Simulation summary

r²SCAN run on KAsP2O8 (P-3) finished: computed least direct gap = 4.38 eV
r²SCAN run on Pd12In3Sb (P4/mmm) finished: mean interband ε2 from 800 to 2500 nm = 39
r²SCAN run on Mg₂AgAu₃ (P4/mmm) finished: electrons per atom (filled shells, Ag 4d) = 9.9, band centre from the Fermi level (filled shells, Ag 4d) = -4.63 eV, electrons per atom (filled shells, Au 5d) = 9.8, band centre from the Fermi level (filled shells, Au 5d) = -4.79 eV
r2SCAN+U run on Ag₃MnF₇ (Cm) finished: bulk over shear modulus = 4.28, longitudinal sound speed = 3.66 km/s, transverse sound speed = 1.55 km/s, mean sound speed = 1.75 km/s, Debye temperature = 217 K, minimum lattice thermal conductivity = 0.65 W/(m K)
r²SCAN run on Ca₃YbN₂I₂ (P3m1) finished: computed least direct gap = 0.31 eV, computed band gap with spin-orbit coupling = 0.06 eV
r²SCAN run on TaNi₉Ga₂ (P4/mmm) finished: quadrupole coupling size (Ga) = 1.36 MHz, highest NQR line (Ga) = 0.682 MHz
r²SCAN run on NaCdAlF₆ (Pnma) finished: mean Bader charge (Na) = 0.92 e, mean Bader charge (Cd) = 1.53 e, mean Bader charge (Al) = 2.64 e, mean Bader charge (F) = -0.85 e
r2SCAN+rVV10 run on Ba₂SnS₅ (P2₁/c) finished: shear modulus = 20.4 GPa, Young's modulus = 51.8 GPa, Poisson ratio = 0.27, density = 4.27 g/cm³, hydrostatic bulk modulus = 35.9 GPa, universal anisotropy index = 0.65